Formula	Space group	System	Functional	Remark	Result
Cu2GeSe3TeZn	Cm, no. 8	-	r2SCAN meta-GGA	-	density of states within about 0.4 eV of the Fermi level 0.096 states/eV per atom; energy of mixing from Cu2ZnGeTe4 and Cu2ZnGeSe4 in the I-42m structure 12.56 meV/atom
Cr3Ir	Immm, no. 71	-	DFT (PBEsol)	-	density of states within about 0.4 eV of the Fermi level 1.154 states/eV per atom
Hf2IrTa	P4/mmm, no. 123	-	r2SCAN meta-GGA	-	volume 18.5 Å³/atom
Al6Sc2Zr	P6/mmm, no. 191	Hf_Zr center, 1/6 substitution	HSE06 hybrid DFT	-	density of states within about 0.4 eV of the Fermi level 0.296 states/eV per atom
AlGaSSe	P3m1, no. 156	sheet, 2 ML	r2SCAN+D3(BJ)	-	hole mass (harmonic mean over directions) 4.076 m_e
Pt2Se4Te2V	C2/m, no. 12	S_Te center, 1/6 substitution	rVV10	-	substitution energy -0.64 eV
BRu	P-6m2, no. 187	Co_Ru center, 1/18 substitution	HSE06 hybrid DFT	doubtful: it includes the strain energy of another functional's geometry	substitution energy 1.68 eV
AgAuPt2W2	Imma, no. 74	-	EAM (force field)	-	transverse speed of sound in a polycrystal 1.296 km/s; elastic Debye temperature 172.3 K